First-principles data

Compound & Symmetry & System & Method & Result \\
\hline
antiperovskite Sr3PbO & Pm-3m & - & vdW-DF-cx & longitudinal sound velocity v$_l$ (polycrystalline) 4.090 km/s; polycrystalline transverse sound velocity 2.571 km/s; Debye temperature (elastic) 280.9 K \\
cubic Na$_2$TaNbO$_6$ & Fm$\bar{3}$m, No. 225 & pressure: 2.5 GPa & PBE & calculated minimum direct band gap 2.088 eV \\